According to r2SCAN, the B-Mg pair (B_C–Mg_Si) in 4H-CSi (space group P63mc) (4H polytype, -1 charge state, at the C site with 4 Si neighbors at 1.89 Å and the Si site with 4 C neighbors at 1.89–1.90 Å) (remark: such values missed their lab check) has an average initial-state C 1s core-level shift (CLS, binding-energy scale) from pristine bulk for 2 atoms in the shell 2.6 Å from the defect center, lower in value of the shell's 2 environments of -1.39 eV, an initial-state C 1s core-level shift (CLS, binding-energy scale) from pristine bulk for one atom in the shell 2.6 Å from the defect center, higher in value of the shell's 2 site classes of -1.31 eV, an average initial-state C 1s core-level shift (CLS, binding-energy scale) from pristine bulk for 2 atoms in the shell 3.8 Å from the defect center, lower in value of the shell's 2 environments of -0.08 eV and an initial-state C 1s core-level shift (CLS, binding-energy scale) from pristine bulk for one atom in the shell 3.8 Å from the defect center, higher in value of the shell's 2 site classes of 0.00 eV.